1. tetragonal Ir4YB4 (No. 86), C-for-B substitution, 1 of 16 replaced: HSE06 hybrid DFT near-Fermi-level density of states (DOS, window half-width ≈ 0.4 eV) 0.208 states/eV per atom
2. tetragonal YAsTe (No. 129), neutral As vacancy, 48-atom host supercell: DFT (PBEsol) near-Fermi-level density of states (DOS, window half-width ≈ 0.4 eV) 0.344 states/eV per atom
3. monoclinic Ca3Sr2Ba4(010) (No. 12), thickness t = 9.3 Å: vdW-DF2 (remark: doubtful: it includes the strain energy of another functional's geometry) E_surf 0.5 J m⁻²
4. monoclinic InAu4Pd (No. 12): r2SCAN meta-GGA near-Fermi-level density of states (DOS, window half-width ≈ 0.4 eV) 0.302 states/eV per atom